Computed values

Crystal  Space group  Case  Functional  Remark  Initial-state C 1s BE shift vs. pristine bulk (one atom at 2.4 Å from the defect center, lower-valued of 2 distinct environments there) [eV]  Initial-state C 1s core-level binding energy shift relative to the pristine crystal, averaged over 2 atoms at 2.4 Å from the defect center (higher value of 2 inequivalent site types at that distance) [eV]  Initial-state C 1s core-level binding energy shift relative to the pristine crystal for an atom 3.1 Å from the defect center [eV]  Initial-state EB(defective) − EB(pristine) for C 1s, averaged over 3 atoms 4.1 Å from the defect center [eV]
4H-SiC  P63mc  As on Si's site next to Si on C's site, 4H polytype, charge -1, on the C site with 4 Si at 1.88 to 1.90 Å and the Si site with 4 C at 1.88 to 1.89 Å  r2SCAN  such values missed their lab check  -0.62  -0.54  -0.36  -0.25